Simulation summary

| crystal | symmetry | system | functional | remark | result |
|---|---|---|---|---|---|
| ordered W<sub>0.5</sub>Mo<sub>0.5</sub>N | P6<sub>3</sub>/mmc | +3% uniaxial strain along [1-100] | DFT (PBE) | - | density of states within about 0.2 eV of the Fermi level 0.365 states/eV per atom |
| HfNb<sub>2</sub>CN<sub>2</sub> | P3m1 | +1% biaxial strain in the (11-20) plane | DFT (PBEsol) | - | density of states within about 0.2 eV of the Fermi level 0.421 states/eV per atom; energy relative to the unstrained cell 3.794 meV/atom; mean in-plane stress, positive in tension 5.469 GPa |
| SnGe | Imm2 | - | DFT (PBE) | - | density of states within about 0.2 eV of the Fermi level 0.056 states/eV per atom |
| SnGe2 | C2/m | +3% biaxial strain in the (001) plane | DFT (PBEsol) | - | density of states within about 0.2 eV of the Fermi level 0.074 states/eV per atom; energy relative to the unstrained cell 14.68 meV/atom; mean in-plane stress, positive in tension 2.887 GPa |
| ThPd<sub>2</sub>Si<sub>2</sub> | I4/mmm | +1.6% biaxial strain in the (001) plane | AM05 | - | density of states within about 0.2 eV of the Fermi level 0.434 states/eV per atom; energy relative to the unstrained cell 5.538 meV/atom; mean in-plane stress, positive in tension 2.954 GPa |
| ordered Hf<sub>0.8</sub>Zr<sub>0.2</sub>N | R-3m | at 9 GPa | DFT (PBE) | - | density of states within about 0.2 eV of the Fermi level 0.292 states/eV per atom |
| Ge<sub>2</sub>SiC | P3m1 | +3% biaxial strain in the (0001) plane, other dimensions held | RPBE | doubtful | density of states within about 0.2 eV of the Fermi level 0.092 states/eV per atom |
| Ru5Ni3 | Im-3m | - | r2SCAN+rVV10 | - | density of states within about 0.2 eV of the Fermi level 1.060 states/eV per atom; spin polarisation near the Fermi level 17.29 %; largest spin moment on one atom 1.256 μB |